Computed values

monoclinic silver sulfocyanide, (010) surface plane, outermost layer S, subsurface C; r²SCAN; surface relaxation Δz of the outer S atoms (relative to the slab center, outward positive): -0.03 Å
intermetallic LiMg2Ga (Fm-3m), isolated Au solute atom; r²SCAN (remark: it replaces Ga; with a chemical potential of -0.6 eV for the replaced atom); heat of solution ΔH_sol from the pure element: -2.07 eV